Task: estimate the r2SCAN result for an ordered alloy with Cd substituting for 1 of 8 Ga atoms in GaN (gallium nitride) (P6₃mc, #186) (hexagonal wurtzite, P3m1-symmetric Ga₇CdN₈ cell with no net charge, shear deformation in the (101̄0)[1̄21̄0] system, otherwise stress-free) (remark: run without spin, though a magnetic state lies lower at the highest stress).
Answer: separation of the gallium–nitrogen neighbours most extended by the load when sheared to 0% strain 1.969 angstrom, separation of the gallium–nitrogen neighbours most extended by the load when sheared to 1.4% strain 1.973 angstrom, separation of the gallium–nitrogen neighbours most extended by the load when sheared to 3.5% strain 1.980 angstrom, separation of the gallium–nitrogen neighbours most extended by the load when sheared to 7% strain 1.991 angstrom, separation of the gallium–nitrogen neighbours most extended by the load when sheared to 10.5% strain 2.002 angstrom and separation of the gallium–nitrogen neighbours most extended by the load when sheared to 14% strain 2.015 angstrom